Calculated properties

## second transition state in the aqueous cleavage of the Si-N bond of Si(NH2)F2-N(SiH3)2 (a silicon nitride cluster model) by HF with HCl, 3 further explicit waters, etchant at 1 mol/L, its parts already together, associative path; at this point: Si-O forms and H transfer
B3LYP-D4/C-PCM results
Si-N distance (bond to the leaving group): 1.776 Å
magnitude of the imaginary frequency: 333 cm-1
Si-O distance (forming bond): 2.123 Å
angle between the forming bond and the bond to the leaving group: 177 degrees